Simulation summary

r2SCAN meta-GGA run on (210) Ba2 O6 Pt1 Ti1 surface (space group Fm3̄m) finished: specific surface energy = 1.37 J m⁻²
DFT (PBE) run on B2 La1 Rh3 (space group P6/mmm) finished: ΔE vs. competing phases = 14 meV per atom